DFT results

## rock-salt KI(001) surface, film thickness 18.0 Å
DFT-PBE results
valence band maximum below the vacuum level: 5.73 eV
experiment: KI (Fm-3m): ionisation energy = 7.19 eV (photoelectric threshold)

## WSeTe, two-dimensional (2D) nanosheet, with +1.2% equibiaxial strain applied in the sheet plane
DFT (LDA) results
remark: doubtful
valence band maximum below the vacuum level: 5.81 eV

## hexagonal BN [P-6m2], two-dimensional (2D) nanosheet, 1-layer slab
DFT (LDA) results
valence band maximum below the vacuum level: 6.12 eV

## monoclinic Ga6TeSe3S2 [Cm], two-dimensional (2D) nanosheet, 2-layer
PBE+D3(BJ) results
remark: doubtful
valence band maximum below the vacuum level: 5.76 eV

## tetragonal Rb2CaH4(001) surface [I4/mmm], film thickness 14.6 Å
DFT (LDA) results
valence band maximum below the vacuum level: 4.28 eV

## rhombohedral MgHg4S5(11-20) surface [R3m], film thickness 8.4 Å
DFT-PBE results
valence band maximum below the vacuum level: 5.76 eV

## trigonal Ga2AlN3(11-20) surface [P3m1], film thickness 6.3 Å
DFT-PBEsol results
valence band maximum below the vacuum level: 5.83 eV

## Al3Ga5Te4Se2S2, sheet
PBE+D3 results
remark: doubtful
valence band maximum below the vacuum level: 5.64 eV

## β-InSe [P63/mmc], sheet, 1 layer
r2SCAN+rVV10 results
valence band maximum below the vacuum level: 6.30 eV

## CdHgZnSe3 [P3m1], (11-20) surface, 4.3 Å film
DFT-HSE06 results
valence band maximum below the vacuum level: 6.24 eV

## tetragonal LiBaGaP2(100) surface [I-4m2], film thickness 4.0 Å
DFT-PBEsol results
valence band maximum below the vacuum level: 3.57 eV

## zinc-blende GaN(110) surface [F-43m], film thickness 8.0 Å
DFT-PBE results
valence band maximum below the vacuum level: 5.74 eV
experiment: GaN (P63mc): ionisation energy = 7.5 eV (p-type; sum of electron affinity and band gap)